Calculated properties

Ca4Mg3 (R-3), (11-20) surface, 14.9 Å film by DFT-r2SCAN => mean distance to the nearest neighbour 3.330 Å, distance between the film's outermost nuclei 14.02 Å, shortest distance between two atoms 3.154 Å
Ni₄InSn₆ (I4̄2m), (001) slab, 14.1 Å film by DFT-r2SCAN => mean distance to the nearest neighbour 2.600 Å, distance between the film's outermost nuclei 13.58 Å, shortest distance between two atoms 2.451 Å
BaAg₂GaGe (P4/nmm), (100) slab, 9.1 Å film by DFT-r2SCAN => mean distance to the nearest neighbour 2.793 Å, distance between the film's outermost nuclei 7.041 Å, shortest distance between two atoms 2.577 Å
Fe₄ZnGa (C2/m), (100) slab, 3.5 Å film by DFT-PBEsol => mean distance to the nearest neighbour 2.252 Å, distance between the film's outermost nuclei 2.788 Å, shortest distance between two atoms 2.136 Å
Sr₄Mg₃Zn₂ (C2/m), (110) slab, 4.3 Å film by DFT-r2SCAN => mean distance to the nearest neighbour 2.896 Å, distance between the film's outermost nuclei 3.219 Å, shortest distance between two atoms 2.680 Å
Ba₂CuO₃ (Immm), (100) slab, 3.8 Å film by DFT-r2SCAN => mean distance to the nearest neighbour 2.125 Å, distance between the film's outermost nuclei 2.692 Å, shortest distance between two atoms 1.919 Å
TaOsSb (F4̄3m), (110) slab, 13.1 Å film by DFT-r2SCAN => mean distance to the nearest neighbour 2.616 Å, distance between the film's outermost nuclei 11.42 Å, shortest distance between two atoms 2.495 Å
AuIn, film with its surfaces parallel to the (001) planes, about 13 Å thick, with Sn for the outermost In by DFT-PBEsol => mean distance to the nearest neighbour 2.799 Å, height between the outermost atoms 10.75 Å, distance from a replaced site to the nearest atom of the rest of the film 2.815 Å